First-principles data

formula & space group & case & method & remark & surface energy per unit area [J/m^2] \\
\hline
Al2Si2O7 & C2/m & (010) surface, 8.1 Å film & vdW-DF3-opt2 & doubtful: it includes the strain energy of another functional's geometry & 1.4 \\
MgTiIrAl & F$\bar{4}$3m, #216 & (110) surface plane, 13.1 Å film & DFT (r2SCAN) & - & 1.9 \\
Au$_{3}$InSb$_{2}$ & I4/mmm, #139 & (100) surface plane, 5.9 Å film & DFT (PBEsol) & - & 0.7 \\
SrZnGa & Imm2 & (010) surface, 11.3 Å film & DFT (r2SCAN) & - & 0.9 \\
Sc$_{4}$RhPd$_{3}$ & P4/mmm, #123 & (110) surface plane, 11.3 Å film & mBEEF & doubtful: it includes the strain energy of another functional's geometry & 1.3 \\
TaNb2Ru5 & Pbam & (100) surface, 13.5 Å film & DFT (PBEsol) & - & 3.1 \\
OsTe2 & Pnnm & (010) surface, 6.4 Å film & DFT (LDA) & doubtful: it includes the strain energy of another functional's geometry & 1.3 \\
Y$_{2}$Pt$_{2}$In & P4/mbm, #127 & (100) surface plane, 3.8 Å film & hybrid DFT (HSE06) & doubtful: it includes the strain energy of another functional's geometry & 1.4 \\
Ta2Al3 & Fdd2 & (100) surface, 6.8 Å film & PET-OMAD-S (machine-learned potential) & - & 1.9 \\
Y$_{6}$AsSe$_{5}$ & C2/m, #12 & (010) surface plane, 6.0 Å film & hybrid DFT (HSE06) & doubtful: it includes the strain energy of another functional's geometry & 0.9 \\
Ni$_{2}$Cu$_{13}$ & P$\bar{1}$, #2 & (010) surface plane, 10.7 Å film & DFT (PBEsol) & - & 2.0 \\
Li$_{2}$RaSiS$_{4}$ & I$\bar{4}$2m, #121 & (100) surface plane, 9.9 Å film & DFT (PBEsol) & - & 0.5 \\
Sr$_{2}$TeH$_{2}$ & I4/mmm, #139 & (100) surface plane, 10.3 Å film & DFT (r2SCAN) & - & 1.0 \\
IrAsTe & P2$_{1}$3, #198 & (001) surface plane, 9.2 Å film & mBEEF & doubtful: it includes the strain energy of another functional's geometry & 1.1 \\
CrPd$_{5}$Au$_{6}$ & Immm, #71 & (001) surface plane, 17.9 Å film & DFT (PBEsol) & not the ground state & 1.5 \\
Pd3Ge & Pnma & (010) surface, 7.8 Å film & PET-OMat-S (machine-learned potential) & - & 1.4 \\
Fe$_{2}$PdNi$_{2}$ & P4/mbm, #127 & (100) surface plane, 6.7 Å film & MACE-MPA-0 (machine-learned potential) & - & 2.0 \\
Sr$_{4}$ZnIn$_{3}$ & P4/mmm, #123 & (110) surface plane, 8.3 Å film & DFT (LDA) & doubtful: it includes the strain energy of another functional's geometry & 0.8 \\
Pt$_{7}$Ag$_{6}$ & R$\bar{3}$m, #166 & (10$\bar{1}$1) surface plane, 4.5 Å film & DFT (r2SCAN) & - & 1.5 \\
MgMo$_{4}$Ir$_{5}$ & P4/mmm, #123 & (101) surface plane, 11.0 Å film & DFT (r2SCAN) & - & 3.0 \\
PdPb$_{2}$ & I4/mcm, #140 & (100) surface plane, 17.2 Å film & hybrid DFT (HSE06) & doubtful: it includes the strain energy of another functional's geometry & 0.6 \\
Hf2IrSi2 & P4/mbm & (100) surface, 12.4 Å film & DFT (LDA) & doubtful: it includes the strain energy of another functional's geometry & 2.4 \\
Y$_{2}$ScIn$_{2}$ & P4/mbm, #127 & (101) surface plane, 7.6 Å film & r2SCAN+D3(BJ) & - & 1.5 \\
HfS2 & Fd-3m & (001) surface, 10.2 Å film & hybrid DFT (HSE06) & - & 0.6 \\